First-principles data

Nb2O5 with an amorphous structure, one He atom, guest at the saddle point in one glass model's migration bottleneck, inside a ring with 7 Nb and 7 O members, centred 1.98 Å from the nearest atom before gas insertion, tightest contact He to O 2.12 Å; r2SCAN+rVV10 (remark: a learned potential made the glass); Bader charge of He -0.03 e; largest displacement of an atom of the glass 0.22 Å; strain energy of the glass 0.14 eV
hydrogenated amorphous silicon carbonitride (SiCN:H) with 39% H (modelled as Si36N22C28H54), one He atom, at one cell's bottleneck, centred 1.88 Å from the nearest atom of the undisturbed glass, closest contact He to H 2.17 Å, at the transition state; r2SCAN+rVV10 (remark: the glass is a bond-switching model); Bader charge of He -0.02 e; largest displacement of an atom of the glass 0.41 Å; strain energy of the glass 0.03 eV